Crystal, Symmetry, Functional, Result
BaLa5Se6, C2/m, r2SCAN+rVV10, ε′(633 nm) 0.31; Im(ε) at 633 nm 3.2
cubic RhMnTe, "F-43m, cubic", DFT-r2SCAN, bulk elastic modulus 115 GPa
AuNpN, P4/nmm, DFT-r2SCAN, volume 18.1 Å³ per atom
Ca2MgGa6, P-3m1, DFT-r2SCAN, closest Ga–Ga contact distance 2.65 Å; nearest-neighbour Mg–Ga distance 2.78 Å; nearest-neighbour Ca–Ga distance 3.21 Å